Computed values

Formula; Space group; System; Theory; Remark; Result
YPt4Ge12; Im-3; -; r²SCAN; -; net moment 0.0 μB per atom
Rb4K6Tl5Cl15; #12; -; r²SCAN+rVV10; without LO-TO splitting; top optical phonon 180 cm⁻¹
Rb2WS4 (rubidium tetrathiotungstate); #62; -; an optimally tuned hybrid (PBE-based, with a spin-orbit correction); -; calculated excess of the least direct gap over the band gap, by the optimally tuned hybrid 0.00 eV
ZnO2 (zinc peroxide); #205; -; r²SCAN; -; "shear modulus 72 GPa; Young's modulus 188 GPa"
TiO(SO4) (titanium oxysulfate); #85; -; r²SCAN+rVV10; with a line 97% as strong at 358 cm⁻¹; strongest Raman line between 120 and 400 cm⁻¹ 287 cm⁻¹
NbPtSn; F-43m; -; PBE; -; net moment 0.3 μB per atom
K7TaAs4; Pmn21; -; r²SCAN+rVV10; -; energy of formation -0.6 eV per atom
ZrNbTe2I2; #44; -; r²SCAN+rVV10; -; energy of formation -0.9 eV per atom
La3AlCl3; Pm-3m; -; r²SCAN; -; resistivity at 300 K of a square wire 8 nm wide in r2SCAN 87.3 μΩ cm
RbBr3; R-3m; -; HSE06; -; calculated least direct gap 3.34 eV
YRh3CdIn; #156; -; r²SCAN; -; volume 17 Å³ per atom
K2H(NH2); #8; -; HSE06+D3; -; calculated band gap 4.2 eV
Lu2PI2; P-3m1; -; phonons alone in r²SCAN, at 300 K; -; mean free path of electrons at 300 K in r2SCAN 9.5 nm
SiClF2; P-1; -; r²SCAN; -; volume 21 Å³ per atom
MoRuBe2; #225; -; PBE; -; energy of formation 0.0 eV per atom
CaPtCd2; #62; -; r²SCAN; -; "spin polarisation of the current, negative for the minority spin 0.0 %; lowest plasma frequency of any direction 3.57 eV; highest plasma frequency of any direction 4.34 eV; resistivity times mean free path 18.6 10⁻¹⁶ Ω m²; resistivity times mean free path, along the best axis 15.3 10⁻¹⁶ Ω m²; resistivity times mean free path, along the worst axis 20.9 10⁻¹⁶ Ω m²"
Rb2S5 (rubidium pentasulfide); #5; -; r²SCAN+rVV10; -; energy of formation -0.7 eV per atom
Cd(IO3)2 (cadmium iodate); #4; -; r²SCAN; -; calculated band gap 3.9 eV
Ba2Pt; #62; spin-restricted; r²SCAN; -; "density 5.81 g/cm³; cohesive energy 3.97 eV/atom; states at Fermi level 0.415 per eV per atom"
Li2GeSiO5; P1; -; r²SCAN+rVV10; -; "density 3.03 g/cm³; energy above competing phases 122 meV/atom; cohesive energy 5.29 eV/atom"
TaO2(CNO); C2/m; -; r²SCAN; -; electronic permittivity 4.25
KIF6; R-3; -; r²SCAN+rVV10; -; net moment 0.0 μB per atom
KInMo2O8; #164; -; HSE06; -; calculated band gap 5.7 eV
Li4ZnN2; #71; -; optB86b-vdW; -; density 2.20 g/cm³